Compound & Space group & Functional & Result \\
\hline
BaMgCd2O4 & P4/mmm & MACE-MPA-0 (machine-learned potential) & lowest optical-branch frequency at the BZ center (negative for an imaginary mode) -225.6 cm^-1 \\
Mg2GeCoO4 & R3m & PBE & magnetic moment per atom 0.4 Bohr magnetons per atom \\